Q: What does scalar-relativistic r2SCAN give for an isolated neutral Cl–Mo atom pair (lowest-lying state found, rV(r)/(Z_1Z_2) in atomic units) (remark: not checked against measurements)?
A: The V(r)/[Z₁Z₂e²/(4πε₀r)] at a separation of 0.25 Å is 0.189, the V(r)/[Z₁Z₂e²/(4πε₀r)] at a separation of 0.3 Å is 0.149, the V(r)/[Z₁Z₂e²/(4πε₀r)] at a separation of 0.35 Å is 0.121, the V(r)/[Z₁Z₂e²/(4πε₀r)] at a separation of 0.4 Å is 0.0977, the V(r)/[Z₁Z₂e²/(4πε₀r)] at a separation of 0.45 Å is 0.0782 and the V(r)/[Z₁Z₂e²/(4πε₀r)] at a separation of 0.5 Å is 0.0636.

Task: estimate the scalar-relativistic r2SCAN result for an isolated neutral Na–Zn atom pair (lowest-lying state found, rV(r)/(Z_1Z_2) in atomic units) (remark: not checked against measurements).
Answer: V(r)/[Z₁Z₂e²/(4πε₀r)] at a separation of 2.8 Å -5.95e-05

Task: estimate the scalar-relativistic r2SCAN result for an isolated neutral C–Co atom pair (lowest-lying state found, rV(r)/(Z_1Z_2) in atomic units) (remark: not checked against measurements).
Answer: V(r)/[Z₁Z₂e²/(4πε₀r)] at a separation of 0.35 Å 0.138, V(r)/[Z₁Z₂e²/(4πε₀r)] at a separation of 0.4 Å 0.113, V(r)/[Z₁Z₂e²/(4πε₀r)] at a separation of 0.45 Å 0.0917 and V(r)/[Z₁Z₂e²/(4πε₀r)] at a separation of 0.5 Å 0.0738

Task: estimate the scalar-relativistic r2SCAN result for an isolated neutral I–Bi atom pair (lowest-lying state found, rV(r)/(Z_1Z_2) in atomic units) (remark: not checked against measurements).
Answer: V(r)/[Z₁Z₂e²/(4πε₀r)] at a separation of 0.9 Å 0.00877, V(r)/[Z₁Z₂e²/(4πε₀r)] at a separation of 1 Å 0.00622 and V(r)/[Z₁Z₂e²/(4πε₀r)] at a separation of 1.1 Å 0.00443

Task: estimate the scalar-relativistic r2SCAN result for an isolated neutral Al–Hg atom pair (lowest-lying state found, rV(r)/(Z_1Z_2) in atomic units) (remark: not checked against measurements).
Answer: V(r)/[Z₁Z₂e²/(4πε₀r)] at a separation of 1.2 Å 0.00434, V(r)/[Z₁Z₂e²/(4πε₀r)] at a separation of 1.3 Å 0.00311, V(r)/[Z₁Z₂e²/(4πε₀r)] at a separation of 1.4 Å 0.00222, V(r)/[Z₁Z₂e²/(4πε₀r)] at a separation of 1.5 Å 0.00158, V(r)/[Z₁Z₂e²/(4πε₀r)] at a separation of 1.6 Å 0.00111 and V(r)/[Z₁Z₂e²/(4πε₀r)] at a separation of 1.8 Å 0.000520

Task: estimate the scalar-relativistic r2SCAN result for an isolated neutral Se–Pd atom pair (lowest-lying state found, rV(r)/(Z_1Z_2) in atomic units) (remark: not checked against measurements).
Answer: V(r)/[Z₁Z₂e²/(4πε₀r)] at a separation of 1.4 Å 0.00144, V(r)/[Z₁Z₂e²/(4πε₀r)] at a separation of 1.5 Å 0.000869, V(r)/[Z₁Z₂e²/(4πε₀r)] at a separation of 1.6 Å 0.000466, V(r)/[Z₁Z₂e²/(4πε₀r)] at a separation of 1.8 Å -8.7e-06 and V(r)/[Z₁Z₂e²/(4πε₀r)] at a separation of 2 Å -0.000222

Task: estimate the scalar-relativistic r2SCAN result for an isolated neutral Kr–W atom pair (lowest-lying state found, rV(r)/(Z_1Z_2) in atomic units) (remark: not checked against measurements).
Answer: V(r)/[Z₁Z₂e²/(4πε₀r)] at a separation of 0.35 Å 0.0828, V(r)/[Z₁Z₂e²/(4πε₀r)] at a separation of 0.4 Å 0.0648, V(r)/[Z₁Z₂e²/(4πε₀r)] at a separation of 0.45 Å 0.0514, V(r)/[Z₁Z₂e²/(4πε₀r)] at a separation of 0.5 Å 0.0409, V(r)/[Z₁Z₂e²/(4πε₀r)] at a separation of 0.6 Å 0.0257 and V(r)/[Z₁Z₂e²/(4πε₀r)] at a separation of 0.7 Å 0.0169

Task: estimate the scalar-relativistic r2SCAN result for an isolated neutral C–Te atom pair (lowest-lying state found, rV(r)/(Z_1Z_2) in atomic units) (remark: not checked against measurements).
Answer: V(r)/[Z₁Z₂e²/(4πε₀r)] at a separation of 0.15 Å 0.342, V(r)/[Z₁Z₂e²/(4πε₀r)] at a separation of 0.2 Å 0.266, V(r)/[Z₁Z₂e²/(4πε₀r)] at a separation of 0.25 Å 0.207, V(r)/[Z₁Z₂e²/(4πε₀r)] at a separation of 0.3 Å 0.163, V(r)/[Z₁Z₂e²/(4πε₀r)] at a separation of 0.35 Å 0.132 and V(r)/[Z₁Z₂e²/(4πε₀r)] at a separation of 0.4 Å 0.109

Task: estimate the scalar-relativistic r2SCAN result for an isolated neutral K–Pt atom pair (lowest-lying state found, rV(r)/(Z_1Z_2) in atomic units) (remark: not checked against measurements).
Answer: V(r)/[Z₁Z₂e²/(4πε₀r)] at a separation of 0.7 Å 0.0216, V(r)/[Z₁Z₂e²/(4πε₀r)] at a separation of 0.8 Å 0.0146 and V(r)/[Z₁Z₂e²/(4πε₀r)] at a separation of 0.9 Å 0.00987

Q: What does scalar-relativistic r2SCAN give for an isolated neutral Cr–Ru atom pair (lowest-lying state found, rV(r)/(Z_1Z_2) in atomic units) (remark: not checked against measurements)?
A: The V(r)/[Z₁Z₂e²/(4πε₀r)] at a separation of 0.25 Å is 0.177, the V(r)/[Z₁Z₂e²/(4πε₀r)] at a separation of 0.3 Å is 0.139, the V(r)/[Z₁Z₂e²/(4πε₀r)] at a separation of 0.35 Å is 0.108, the V(r)/[Z₁Z₂e²/(4πε₀r)] at a separation of 0.4 Å is 0.0863, the V(r)/[Z₁Z₂e²/(4πε₀r)] at a separation of 0.45 Å is 0.0696 and the V(r)/[Z₁Z₂e²/(4πε₀r)] at a separation of 0.5 Å is 0.0567.

Task: estimate the scalar-relativistic r2SCAN result for an isolated neutral Mg–P atom pair (lowest-lying state found, rV(r)/(Z_1Z_2) in atomic units) (remark: not checked against measurements).
Answer: V(r)/[Z₁Z₂e²/(4πε₀r)] at a separation of 0.4 Å 0.135, V(r)/[Z₁Z₂e²/(4πε₀r)] at a separation of 0.45 Å 0.117, V(r)/[Z₁Z₂e²/(4πε₀r)] at a separation of 0.5 Å 0.101, V(r)/[Z₁Z₂e²/(4πε₀r)] at a separation of 0.6 Å 0.0683, V(r)/[Z₁Z₂e²/(4πε₀r)] at a separation of 0.7 Å 0.0468 and V(r)/[Z₁Z₂e²/(4πε₀r)] at a separation of 0.8 Å 0.0331

Q: What does scalar-relativistic r2SCAN give for the isolated neutral La–La diatomic system (lowest-lying state found, rV(r)/(Z_1Z_2) in atomic units) (remark: not checked against measurements; r2SCAN's free La atom has a configuration that isn't the lowest in CCSD(T))?
A: The V(r)/[Z₁Z₂e²/(4πε₀r)] at a separation of 2 Å is 0.000190, the V(r)/[Z₁Z₂e²/(4πε₀r)] at a separation of 2.2 Å is 2.92e-06, the V(r)/[Z₁Z₂e²/(4πε₀r)] at a separation of 2.4 Å is -9.16e-05 and the V(r)/[Z₁Z₂e²/(4πε₀r)] at a separation of 2.6 Å is -0.000129.

Q: What does scalar-relativistic r2SCAN give for an isolated pair of neutral Mn and Hg atoms (lowest electronic state found, the interaction energy over the bare nuclei's repulsion) (remark: not checked against measurements)?
A: The V(r)/[Z₁Z₂e²/(4πε₀r)] at a separation of 1.3 Å is 0.00228, the V(r)/[Z₁Z₂e²/(4πε₀r)] at a separation of 1.4 Å is 0.00167, the V(r)/[Z₁Z₂e²/(4πε₀r)] at a separation of 1.5 Å is 0.00123, the V(r)/[Z₁Z₂e²/(4πε₀r)] at a separation of 1.6 Å is 0.000879, the V(r)/[Z₁Z₂e²/(4πε₀r)] at a separation of 1.8 Å is 0.000439 and the V(r)/[Z₁Z₂e²/(4πε₀r)] at a separation of 2 Å is 0.000215.

Task: estimate the scalar-relativistic r2SCAN result for an isolated pair of neutral Sb and Os atoms (lowest electronic state found, the interaction energy over the bare nuclei's repulsion) (remark: not checked against measurements; lacks spin-orbit coupling, which matters here).
Answer: V(r)/[Z₁Z₂e²/(4πε₀r)] at a separation of 1.1 Å 0.00386, V(r)/[Z₁Z₂e²/(4πε₀r)] at a separation of 1.2 Å 0.00272, V(r)/[Z₁Z₂e²/(4πε₀r)] at a separation of 1.3 Å 0.00192, V(r)/[Z₁Z₂e²/(4πε₀r)] at a separation of 1.4 Å 0.00133, V(r)/[Z₁Z₂e²/(4πε₀r)] at a separation of 1.5 Å 0.000906 and V(r)/[Z₁Z₂e²/(4πε₀r)] at a separation of 1.6 Å 0.000589

Task: estimate the scalar-relativistic r2SCAN result for an isolated neutral As–Ru atom pair (lowest-lying state found, rV(r)/(Z_1Z_2) in atomic units) (remark: not checked against measurements).
Answer: V(r)/[Z₁Z₂e²/(4πε₀r)] at a separation of 0.3 Å 0.130, V(r)/[Z₁Z₂e²/(4πε₀r)] at a separation of 0.35 Å 0.101, V(r)/[Z₁Z₂e²/(4πε₀r)] at a separation of 0.4 Å 0.0807, V(r)/[Z₁Z₂e²/(4πε₀r)] at a separation of 0.45 Å 0.0658, V(r)/[Z₁Z₂e²/(4πε₀r)] at a separation of 0.5 Å 0.0525 and V(r)/[Z₁Z₂e²/(4πε₀r)] at a separation of 0.6 Å 0.0333

Q: What does scalar-relativistic r2SCAN give for an isolated neutral Be–Lu atom pair (lowest-lying state found, rV(r)/(Z_1Z_2) in atomic units) (remark: not checked against measurements)?
A: The V(r)/[Z₁Z₂e²/(4πε₀r)] at a separation of 1.6 Å is 0.00162, the V(r)/[Z₁Z₂e²/(4πε₀r)] at a separation of 1.8 Å is 0.000809, the V(r)/[Z₁Z₂e²/(4πε₀r)] at a separation of 2 Å is 0.000175, the V(r)/[Z₁Z₂e²/(4πε₀r)] at a separation of 2.2 Å is -0.000185 and the V(r)/[Z₁Z₂e²/(4πε₀r)] at a separation of 2.4 Å is -0.000370.

Task: estimate the scalar-relativistic r2SCAN result for an isolated pair of neutral Fe and As atoms (lowest electronic state found, the interaction energy over the bare nuclei's repulsion) (remark: not checked against measurements).
Answer: V(r)/[Z₁Z₂e²/(4πε₀r)] at a separation of 0.25 Å 0.182, V(r)/[Z₁Z₂e²/(4πε₀r)] at a separation of 0.3 Å 0.142, V(r)/[Z₁Z₂e²/(4πε₀r)] at a separation of 0.35 Å 0.114, V(r)/[Z₁Z₂e²/(4πε₀r)] at a separation of 0.4 Å 0.0876, V(r)/[Z₁Z₂e²/(4πε₀r)] at a separation of 0.45 Å 0.0684 and V(r)/[Z₁Z₂e²/(4πε₀r)] at a separation of 0.5 Å 0.0545

Q: What does scalar-relativistic r2SCAN give for an isolated neutral Cr–W atom pair (lowest-lying state found, rV(r)/(Z_1Z_2) in atomic units) (remark: not checked against measurements)?
A: The V(r)/[Z₁Z₂e²/(4πε₀r)] at a separation of 0.7 Å is 0.0181, the V(r)/[Z₁Z₂e²/(4πε₀r)] at a separation of 0.8 Å is 0.0115 and the V(r)/[Z₁Z₂e²/(4πε₀r)] at a separation of 0.9 Å is 0.00737.

Task: estimate the scalar-relativistic r2SCAN result for an isolated neutral Fe–Ba atom pair (lowest-lying state found, rV(r)/(Z_1Z_2) in atomic units) (remark: not checked against measurements).
Answer: V(r)/[Z₁Z₂e²/(4πε₀r)] at a separation of 0.3 Å 0.127, V(r)/[Z₁Z₂e²/(4πε₀r)] at a separation of 0.35 Å 0.0996, V(r)/[Z₁Z₂e²/(4πε₀r)] at a separation of 0.4 Å 0.0798, V(r)/[Z₁Z₂e²/(4πε₀r)] at a separation of 0.45 Å 0.0638, V(r)/[Z₁Z₂e²/(4πε₀r)] at a separation of 0.5 Å 0.0506 and V(r)/[Z₁Z₂e²/(4πε₀r)] at a separation of 0.6 Å 0.0327

Task: estimate the scalar-relativistic r2SCAN result for an isolated pair of neutral Kr and Ir atoms (lowest electronic state found, the interaction energy over the bare nuclei's repulsion) (remark: not checked against measurements; lacks spin-orbit coupling, which matters here).
Answer: V(r)/[Z₁Z₂e²/(4πε₀r)] at a separation of 1.8 Å 0.000267, V(r)/[Z₁Z₂e²/(4πε₀r)] at a separation of 2 Å 0.000106, V(r)/[Z₁Z₂e²/(4πε₀r)] at a separation of 2.2 Å 4.88e-05, V(r)/[Z₁Z₂e²/(4πε₀r)] at a separation of 2.4 Å 2.43e-05, V(r)/[Z₁Z₂e²/(4πε₀r)] at a separation of 2.6 Å 5.48e-06 and V(r)/[Z₁Z₂e²/(4πε₀r)] at a separation of 2.8 Å -2.32e-06

Q: What does scalar-relativistic r2SCAN give for an isolated neutral Sc–Cu atom pair (lowest-lying state found, rV(r)/(Z_1Z_2) in atomic units) (remark: not checked against measurements)?
A: The V(r)/[Z₁Z₂e²/(4πε₀r)] at a separation of 0.5 Å is 0.0627, the V(r)/[Z₁Z₂e²/(4πε₀r)] at a separation of 0.6 Å is 0.0388, the V(r)/[Z₁Z₂e²/(4πε₀r)] at a separation of 0.7 Å is 0.0250, the V(r)/[Z₁Z₂e²/(4πε₀r)] at a separation of 0.8 Å is 0.0169, the V(r)/[Z₁Z₂e²/(4πε₀r)] at a separation of 0.9 Å is 0.0117 and the V(r)/[Z₁Z₂e²/(4πε₀r)] at a separation of 1 Å is 0.00812.

Task: estimate the scalar-relativistic r2SCAN result for an isolated pair of neutral Rb and La atoms (lowest electronic state found, the interaction energy over the bare nuclei's repulsion) (remark: not checked against measurements; r2SCAN's free La atom has a configuration that isn't the lowest in CCSD(T)).
Answer: V(r)/[Z₁Z₂e²/(4πε₀r)] at a separation of 1.1 Å 0.00657, V(r)/[Z₁Z₂e²/(4πε₀r)] at a separation of 1.2 Å 0.00502, V(r)/[Z₁Z₂e²/(4πε₀r)] at a separation of 1.3 Å 0.00382, V(r)/[Z₁Z₂e²/(4πε₀r)] at a separation of 1.4 Å 0.00290, V(r)/[Z₁Z₂e²/(4πε₀r)] at a separation of 1.5 Å 0.00220 and V(r)/[Z₁Z₂e²/(4πε₀r)] at a separation of 1.6 Å 0.00167

Q: What does scalar-relativistic r2SCAN give for an isolated neutral Li–In atom pair (lowest-lying state found, rV(r)/(Z_1Z_2) in atomic units) (remark: not checked against measurements)?
A: The V(r)/[Z₁Z₂e²/(4πε₀r)] at a separation of 2.4 Å is -0.000770.

Q: What does scalar-relativistic r2SCAN give for an isolated neutral Cs–Lu atom pair (lowest-lying state found, rV(r)/(Z_1Z_2) in atomic units) (remark: not checked against measurements)?
A: The V(r)/[Z₁Z₂e²/(4πε₀r)] at a separation of 0.4 Å is 0.0596, the V(r)/[Z₁Z₂e²/(4πε₀r)] at a separation of 0.45 Å is 0.0461, the V(r)/[Z₁Z₂e²/(4πε₀r)] at a separation of 0.5 Å is 0.0364, the V(r)/[Z₁Z₂e²/(4πε₀r)] at a separation of 0.6 Å is 0.0238, the V(r)/[Z₁Z₂e²/(4πε₀r)] at a separation of 0.7 Å is 0.0158 and the V(r)/[Z₁Z₂e²/(4πε₀r)] at a separation of 0.8 Å is 0.0107.

Q: What does scalar-relativistic r2SCAN give for an isolated neutral Ru–Bi atom pair (lowest-lying state found, rV(r)/(Z_1Z_2) in atomic units) (remark: not checked against measurements)?
A: The V(r)/[Z₁Z₂e²/(4πε₀r)] at a separation of 0.9 Å is 0.00838, the V(r)/[Z₁Z₂e²/(4πε₀r)] at a separation of 1 Å is 0.00593 and the V(r)/[Z₁Z₂e²/(4πε₀r)] at a separation of 1.1 Å is 0.00425.

Task: estimate the scalar-relativistic r2SCAN result for an isolated neutral Ru–Pd atom pair (lowest-lying state found, rV(r)/(Z_1Z_2) in atomic units) (remark: not checked against measurements).
Answer: V(r)/[Z₁Z₂e²/(4πε₀r)] at a separation of 1.4 Å 0.00136, V(r)/[Z₁Z₂e²/(4πε₀r)] at a separation of 1.5 Å 0.000863, V(r)/[Z₁Z₂e²/(4πε₀r)] at a separation of 1.6 Å 0.000520, V(r)/[Z₁Z₂e²/(4πε₀r)] at a separation of 1.8 Å 0.000113, V(r)/[Z₁Z₂e²/(4πε₀r)] at a separation of 2 Å -9.33e-05 and V(r)/[Z₁Z₂e²/(4πε₀r)] at a separation of 2.2 Å -0.000174

Q: What does scalar-relativistic r2SCAN give for an isolated neutral Mn–Xe atom pair (lowest-lying state found, rV(r)/(Z_1Z_2) in atomic units) (remark: not checked against measurements)?
A: The V(r)/[Z₁Z₂e²/(4πε₀r)] at a separation of 3.5 Å is 1.79e-05 and the V(r)/[Z₁Z₂e²/(4πε₀r)] at a separation of 3.75 Å is 9.32e-06.

Task: estimate the scalar-relativistic r2SCAN result for an isolated neutral Cl–Re atom pair (lowest-lying state found, rV(r)/(Z_1Z_2) in atomic units) (remark: not checked against measurements; lacks spin-orbit coupling, which matters here).
Answer: V(r)/[Z₁Z₂e²/(4πε₀r)] at a separation of 1.6 Å 0.000468, V(r)/[Z₁Z₂e²/(4πε₀r)] at a separation of 1.8 Å -7.46e-05 and V(r)/[Z₁Z₂e²/(4πε₀r)] at a separation of 2 Å -0.000321

Task: estimate the scalar-relativistic r2SCAN result for an isolated pair of neutral Be and Nb atoms (lowest electronic state found, the interaction energy over the bare nuclei's repulsion) (remark: not checked against measurements).
Answer: V(r)/[Z₁Z₂e²/(4πε₀r)] at a separation of 0.35 Å 0.149, V(r)/[Z₁Z₂e²/(4πε₀r)] at a separation of 0.4 Å 0.121, V(r)/[Z₁Z₂e²/(4πε₀r)] at a separation of 0.45 Å 0.0987, V(r)/[Z₁Z₂e²/(4πε₀r)] at a separation of 0.5 Å 0.0811, V(r)/[Z₁Z₂e²/(4πε₀r)] at a separation of 0.6 Å 0.0566 and V(r)/[Z₁Z₂e²/(4πε₀r)] at a separation of 0.7 Å 0.0405

Task: estimate the scalar-relativistic r2SCAN result for an isolated pair of neutral Na and Cd atoms (lowest electronic state found, the interaction energy over the bare nuclei's repulsion) (remark: not checked against measurements).
Answer: V(r)/[Z₁Z₂e²/(4πε₀r)] at a separation of 3 Å -5.97e-05

Q: What does scalar-relativistic r2SCAN give for an isolated neutral Cd–Xe atom pair (lowest-lying state found, rV(r)/(Z_1Z_2) in atomic units) (remark: not checked against measurements)?
A: The V(r)/[Z₁Z₂e²/(4πε₀r)] at a separation of 0.8 Å is 0.0158, the V(r)/[Z₁Z₂e²/(4πε₀r)] at a separation of 0.9 Å is 0.0114, the V(r)/[Z₁Z₂e²/(4πε₀r)] at a separation of 1 Å is 0.00805, the V(r)/[Z₁Z₂e²/(4πε₀r)] at a separation of 1.1 Å is 0.00569, the V(r)/[Z₁Z₂e²/(4πε₀r)] at a separation of 1.2 Å is 0.00407 and the V(r)/[Z₁Z₂e²/(4πε₀r)] at a separation of 1.3 Å is 0.00295.

Q: What does scalar-relativistic r2SCAN give for the isolated neutral Ca–Ca diatomic system (lowest-lying state found, rV(r)/(Z_1Z_2) in atomic units) (remark: not checked against measurements)?
A: The V(r)/[Z₁Z₂e²/(4πε₀r)] at a separation of 3 Å is 0.000122, the V(r)/[Z₁Z₂e²/(4πε₀r)] at a separation of 3.25 Å is 3.03e-05, the V(r)/[Z₁Z₂e²/(4πε₀r)] at a separation of 3.5 Å is -3.01e-05 and the V(r)/[Z₁Z₂e²/(4πε₀r)] at a separation of 3.75 Å is -0.000129.